[Boltzmann equation in PET-MAD, on a structure that the potential relaxed and DFT didn't] sodium lithium fluoride NaLiF2 (space group R3m), temperature: 300: average phonon linewidth-to-frequency ratio at 300 K from the Boltzmann transport equation with a machine-learned interatomic potential = 8.83 %